Calculated properties

huntite-type neodymium gallium borate(10-11) surface by r²SCAN → γ_surf 0.9 J m-2
orthorhombic La2Zn2O5(100) surface in Pnma, No. 62 by the study of adsorption in HSE06 (starting from r²SCAN's structures) → energy of adsorption of CO from the Heyd–Scuseria–Ernzerhof (HSE06) functional -0.97 eV
In5SnSb3Te in P1, (03-1) surface by r²SCAN → γ_surf 0.4 J m-2
triclinic SrCo2(AsO4)2 in P-1, No. 2 by r²SCAN+U → compression modulus 73 GPa
monoclinic Li24CrNb7O32 in Cm, No. 8 by HSE06 → calculated bandgap 2.7 eV
cubic ZrCu4Ag(100) surface in F-43m, No. 216 by r²SCAN → γ_surf 1.8 J m-2
BaSn3S4 in Pm by r²SCAN+rVV10 → density ρ 4.89 g cm⁻³, signed distance to the hull of all other phases (positive above) 43 meV atom⁻¹, crystal binding energy relative to isolated atoms 4.11 eV/atom
Ba15CaCu16O24 in Cm by r²SCAN → calculated Eg (with SOC) 2.13 eV
LaCu3Cr4O12 in Im-3 by r²SCAN+U → compression modulus 223 GPa
TbNiGe2 in Immm by r²SCAN → average energy of a set of vacancies 1.17 eV
MgZn2S3 in Cmc21, (100) surface by r²SCAN → valence band maximum below the vacuum level 6.8 eV
Cu2ZnSiTe2Se2 in Fmm2, (111) surface by r²SCAN+rVV10 → γ_surf 0.5 J m-2
KErTe2 in R-3m by r²SCAN+rVV10 → ΔEf -1.6 eV/atom
orthorhombic ScWB4 in Immm, No. 71 by r²SCAN → compression modulus 271 GPa
TaIr8As23 in Pm, (100) surface by r²SCAN (remark: may be polar) → γ_surf 1.2 J m-2
Co3Pt2Ga8 in Cmmm by PBEsol → calculated bandgap 0.0 eV
orthorhombic TaNb2W2 in Cmcm, No. 63 by r²SCAN → total magnetic moment per atom 0.0 μ_B/atom
orthorhombic Ba2GaN in Cmcm, No. 63 by r²SCAN → total magnetic moment per atom 0.0 μ_B/atom
orthorhombic Ba3InAs3 in Pnma, No. 62 by r²SCAN → calculated bandgap 0.8 eV
Ge3SiTe4 in Pmn21 by HSE06 → calculated bandgap 0.5 eV
AgZn2GaS4 in I-42m by DD-RSH-CAM with spin-orbit coupling → calculated bandgap 3.3 eV
rhombohedral YTaC2 in R-3m, No. 166 by r²SCAN → total magnetic moment per atom 0.0 μ_B/atom
monoclinic Ta2Te3 in C2/m, No. 12 by r²SCAN+D3 → total magnetic moment per atom 0.0 μ_B/atom
orthorhombic Y6Pd2Zn in Immm, No. 71 by PBEsol → modulus of rigidity (G) 23 GPa, Young's modulus 62 GPa
orthorhombic RbZnScTe3 in Cmcm, No. 63 by r²SCAN+rVV10 → calculated bandgap 1.2 eV
monoclinic InSn3Bi(10-1) surface in P21/m, No. 11 by r²SCAN+rVV10 → γ_surf 0.5 J m-2
orthorhombic LaNi4Si(201) surface in Cmmm, No. 65, spin-restricted by r²SCAN → γ_surf 1.7 J m-2
orthorhombic ScPt2In2 in Pmmn, No. 59 by r²SCAN+rVV10 → modulus of rigidity (G) 38 GPa, Young's modulus 105 GPa
NiAs-type CuSn(11-22) surface, sites: 1 by RPA, on RPBE's structures → adsorption energy ΔE_ads of H at the random-phase approximation (RPA) level 0.17 eV, adsorption energy ΔE_ads of O at the random-phase approximation (RPA) level 0.52 eV, RPA adsorption energy difference ΔE_H* − ΔE_O* -0.35 eV
Ti8W2Ir in C2/m by r²SCAN → elongation of the equilibrium crystal shape 1.1, flatness of the Wulff polyhedron 1.06, area fraction of the dominant facet family in the Wulff shape 16.1 %, weighted surface energy of the Wulff shape 2.25 J m-2, 5 nm particle formation energy 0.066 eV/atom
monoclinic Ba2Zn2(AsO4)2(TeO3) in P21/c, No. 14 by PBE0 → calculated Eg (direct) 6.11 eV, density ρ 4.96 g cm⁻³, signed distance to the hull of all other phases (positive above) -2 meV atom⁻¹
rhombohedral ScSb3Te6 in R-3m, No. 166, carbon substitutional on tellurium by the study of a defect in HSE06 (with r²SCAN+rVV10's lattice and size correction) → EA − E_VBM of the defect (HSE06) 0.35 eV, deepest defect level from the nearest band edge (HSE06) 0.35 eV